{"compound": "Al3 Ir1 Rh2", "space_group": "P4/mmm", "method": "DFT-LDA", "density of states within about 0.2 eV of the Fermi energy [states/eV per atom]": 0.273}